Computed values

ordered Cd$_{0.4}$Zn$_{0.6}$S [C2], (100)-oriented surface, slab thickness = 8.8 Å / PBEsol+D3(BJ) / electron affinity (EA): 4.40 eV
MoW$_{4}$S$_{6}$Te$_{4}$ [Cm], 2D sheet, 2-layer / DFT (LDA) (remark: doubtful) / electron affinity (EA): 3.74 eV
CaTlI3, Pb substituting for Tl in a sheet, 1 in 6 / DFT-PBEsol / electron affinity (EA): 3.25 eV
Al$_{2}$GaInO$_{6}$ [C2/c], (100)-oriented surface, slab thickness = 8.0 Å / rMS-RPBEl / electron affinity (EA): 4.62 eV
AlAg$_{2}$BSe$_{4}$ [I$\bar{4}$], (100)-oriented surface, slab thickness = 8.6 Å / DFT (r2SCAN) / electron affinity (EA): 4.38 eV
AgVF6 [C2/m], (100) surface, 7.8 Å film / DFT (r2SCAN) / electron affinity (EA): 6.68 eV
Sb$_{2}$Te$_{3}$ (antimony telluride) [P$\bar{3}$m1], 2D sheet, 3-layer / optB88-vdW / electron affinity (EA): 4.63 eV
Al2NP [Cm], (010) surface, 8.7 Å film / DFT-PBEsol / electron affinity (EA): 4.19 eV
ordered SnS$_{0.2}$Se$_{0.8}$ [C2/m], (100)-oriented surface, slab thickness = 12.1 Å / DFT (r2SCAN) (remark: doubtful: the cells may differ in a second way, such as a distortion that only some of them made, so their differences needn't come from the stated change) / electron affinity (EA): 3.99 eV
CaSb2O4 [C2/m], sheet, 1 layer / r2SCAN+rVV10 / electron affinity (EA): 1.89 eV
Al$_{5}$P$_{2}$AsSb$_{2}$ [R3m], (11$\bar{2}$0)-oriented surface, slab thickness = 8.2 Å / GAM / electron affinity (EA): 3.85 eV
FeTi$_{2}$O$_{5}$ (iron dititanate) [Cmcm], (001)-oriented surface, slab thickness = 20.0 Å / HISS / electron affinity (EA): 2.77 eV
SiTe (silicon monotelluride) [C2], 2D sheet, 2-layer / vdW-DF-cx / electron affinity (EA): 3.76 eV
ScLuS$_{2}$Br$_{2}$ [Pmm2], 2D sheet, 2-layer / HISS (remark: doubtful) / electron affinity (EA): 4.12 eV
Al$_{2}$Cs$_{2}$P$_{2}$S [C2/m], (010)-oriented surface, slab thickness = 5.9 Å / DFT (LDA) / electron affinity (EA): 2.54 eV
Ag$_{2}$MgSiS$_{4}$ [I$\bar{4}$2m], (100)-oriented surface, slab thickness = 8.2 Å / r2SCAN+D3(BJ) / electron affinity (EA): 4.76 eV